Calculated properties

At the r2SCAN+U level, Ni6SiO8 (Fm-3m, cubic) shows a shear modulus of 106 GPa and a Young's modulus of 269 GPa. At the r²SCAN level, BaZrN2 (P4/nmm, tetragonal) shows a density of 5.83 g/cm³, an energy above competing phases of -136 meV/atom and a cohesive energy of 5.85 eV/atom. At the DD-r2SCANH level, Mg3BeS4 (Pmn21) shows an excess of the least direct gap over the band gap by DD-r2SCANH of 0.00 eV. According to r²SCAN, Mg2AlTi9N12 (P2/m, monoclinic) has a bulk modulus of 271 GPa. At the r²SCAN level, Cs2Cu5NiSe6 (P-4m2, tetragonal) (wavelength: 555, thickness: 200) shows a redness a* of 28, a yellowness b* of 5, a chroma C* of 29, a share of sunlight that a flat surface absorbs of 62 %, a transmittance of daylight through a film 200 nm thick of 6 % and a width of the hyperbolic range of photon energy of 0.00 eV. According to r²SCAN, Nd3Sc2Ga3O12 garnet has a formation energy of -3.2 eV/atom. At the r²SCAN level, MgAlIrS4 (Imma, orthorhombic) shows a formation energy of -1.1 eV/atom. At the r²SCAN level, the (110) face of CuB3SeS3 (C2/m, monoclinic) shows a surface energy of 0.6 J/m2. According to the Boltzmann equation for a metal (r2SCAN, scaled by Ziman's formula, with PBEsol's spin-orbit correction), ScHfB4 (Pmma, orthorhombic) (spin-orbit: if heavy) has a phonon-limited resistivity at 77 K by Ziman's formula in r2SCAN, with any correction for spin-orbit coupling of 0.46 μΩ cm. At the r²SCAN level, Pt6AlSn (Fm-3m) shows a formation energy of -0.5 eV/atom. At the r²SCAN level, CsNbMoTe4 (Pbcm, orthorhombic) (temperature: 300) shows a lattice thermal conductivity along c at 300 K by the Boltzmann equation in r2SCAN of 2.51 W/(m K). At the r²SCAN level, BeB2C2 (Pmmn, orthorhombic) shows a shear modulus of 163 GPa and a Young's modulus of 386 GPa. At the r2SCAN+D4 level, the (001) face of YHf (P4/nmm, tetragonal) shows a surface energy of 1.1 J/m2. According to PBEsol, Hf3V (P63/mmc, hexagonal) has a net magnetic moment of 0.3 μB/atom. According to PBEsol, tricalcium borate (Ca3(BO3)2) (R-3c, rhombohedral) has a mean linear thermal expansion at 300 K in the full quasi-harmonic approximation by PBEsol of 19.7 10⁻⁶/K and a share of the positive part of the expansion at 300 K that modes with a negative Grüneisen parameter cancel, by PBEsol of 0.00 %. According to r²SCAN, hafnium(III) nitride (HfN) (P63/mmc, hexagonal) has a density of 13.75 g/cm³, an energy above competing phases of -61 meV/atom, a cohesive energy of 7.49 eV/atom and a states at Fermi level of 0.10 per eV per atom. As measured, HfN (Fm-3m) has a density of 13.8 g/cm³. As measured, HfN (cubic, Fm-3m) has a cohesive energy of 7.57 eV per atom (atomization energy from thermochemical data at 298 K).